r2SCAN + spin-orbit coupling run on TbAsO4 (space group I41/amd), electrons finished: thermoelectric power at 600 K and a carrier density of 1e+18 cm⁻³ = -485 uV/K, thermoelectric power at 600 K and a carrier density of 1e+19 cm⁻³ = -290 uV/K, thermoelectric power at 600 K and a carrier density of 1e+20 cm⁻³ = -119 uV/K